{"formula": "Au10InBi", "sg": "No. 5", "case": "(100) biaxial strain, ε∥ = -1.5%, ε⊥ = 0", "xc": "PBEsol", "density of states within about 0.4 eV of the Fermi level [states/eV per atom]": 0.284, "energy relative to the unstrained cell [meV/atom]": 8.622, "mean in-plane stress, positive in tension [GPa]": -5.084}
{"formula": "In2TaNb3Ge4Sb2", "sg": "No. 107", "xc": "r2SCAN+rVV10", "density of states within about 0.4 eV of the Fermi level [states/eV per atom]": 0.489}
{"formula": "V2STe2", "sg": "No. 187", "case": "collinear AFM, moments changing sign from one (0001) plane to the next", "xc": "TPSS", "density of states within about 0.4 eV of the Fermi level [states/eV per atom]": 0.568, "spin polarisation near the Fermi level [%]": -22.50, "largest spin moment on one atom [μB]": 1.110}
{"formula": "Li2Fe3NbO8", "sg": "No. 166", "xc": "revTPSS", "remark": "not the ground state", "density of states within about 0.4 eV of the Fermi level [states/eV per atom]": 0.247, "spin polarisation near the Fermi level [%]": 0.75, "largest spin moment on one atom [μB]": 3.985}
{"formula": "Ag4Cu5Sn2Sb", "sg": "Cm", "xc": "PBEsol", "density of states within about 0.4 eV of the Fermi level [states/eV per atom]": 0.288}
{"formula": "TaCrAl10", "sg": "No. 149", "xc": "LDA", "remark": "doubtful", "density of states within about 0.4 eV of the Fermi level [states/eV per atom]": 0.346}
{"formula": "TaVN2", "sg": "No. 156", "case": "-3% strain along [0001], no Poisson relaxation", "xc": "WC", "density of states within about 0.4 eV of the Fermi level [states/eV per atom]": 0.530}
{"formula": "Sc3Hf2N3O4", "sg": "No. 71", "case": "lattice fixed to that of Sc3Ti2N3O4", "xc": "LDA", "density of states within about 0.4 eV of the Fermi level [states/eV per atom]": 0.118}